{"compound": "initially bare Cu(111), then modified (added H: 9.1 per nm²)", "system": "recoil ejection of Cu from the surface, kick along the outward normal to the Cu atom, which has 9 Cu-Cu and 2 Cu-H bonds to the surface and lies 0.93 Å below the highest atom, 0.66 nm² cell at 0 K", "method": "r2SCAN meta-GGA", "mean length of its Cu–Cu bonds with the surface prior to the kick [Å]": 2.54, "mean Cu–H anchoring bond length, pre-kick [Å]": 1.73, "net Bader charge of the kicked copper atom prior to recoil [e]": 0.17, "average Bader charge on the bonded Cu neighbours prior to recoil [e]": 0.07, "average Bader charge on the bonded H neighbours prior to recoil [e]": -0.26}